First-principles data

Calculations on Y6PtSe4 (space group Cmcm) with r2SCAN yield an Y–Se nearest-neighbor distance of 2.81 Å and an Y–Pt nearest-neighbor distance of 2.87 Å.
Calculations on monoclinic K2CeAcSe4 (space group P2/m, no. 10) with r2SCAN+rVV10 yield an effective mass of electrons along the crystallographic b axis of 10 m0 and an electron effective mass along the a axis of 32 m0.
Calculations on KTlSeO3 (space group P-3m1) with r2SCAN yield a Se 4p orbital occupancy per atom of 2.2, a DOS-weighted average of E − E_VBM over occupied Se 4p states of -4.87 eV, an O 2p orbital occupancy per atom of 4.9 and a DOS-weighted average of E − E_VBM over occupied O 2p states of -2.46 eV.
Calculations on tetragonal Mg30FeAlO32 (space group P4/mmm, no. 123) with r2SCAN+U yield an electron band mass of 0.38 m0.
With r2SCAN, we obtain for orthorhombic Mn3Ni2RhP3 (space group Amm2, no. 38) a Mn 3d projected DOS at the Fermi level (states/eV per Mn atom) of 0.44, a Ni 3d projected DOS at the Fermi level (states/eV per Ni atom) of 0.28, a Rh 4d projected DOS at the Fermi level (states/eV per Rh atom) of 0.36 and a P 3p projected DOS at the Fermi level (states/eV per P atom) of 0.19.
With HSE06, we obtain for SrHPO3·H2O (space group P21/c) a computed Eg^dir of 7.68 eV and a computed band-gap energy (incl. SOC) of 7.65 eV.
Calculations on monoclinic ZrTa8Nb2 (space group C2/m, no. 12) with r2SCAN yield a stiffness matrix element C11 of 240 GPa, a stiffness matrix element C12 of 149 GPa, a stiffness matrix element C13 of 147 GPa, a stiffness matrix element C22 of 240 GPa, a stiffness matrix element C23 of 147 GPa and a stiffness matrix element C33 of 239 GPa.
With r2SCAN+rVV10, we obtain for monoclinic Ba3Zn2Sb4 (space group C2/m, no. 12) a stiffness matrix element C46 of 5.7 GPa.